DFT results

With r²SCAN+D3(BJ), we obtain for Zr-site Sn (SnZr) (site 1 of 3) in Zr3SSe5 (P3m1, trigonal) (1 in every 12 substituted) a substitution energy of 4.11 eV. With HSE06 hybrid DFT, we obtain for Se-site Te (TeSe) (next to 3 Cd and 3 Mg) in MgCd2SSe2 (P3m1, trigonal) (1 in every 18 substituted) (remark: doubtful: it includes the strain energy of another functional's geometry) a substitution energy of 0.89 eV.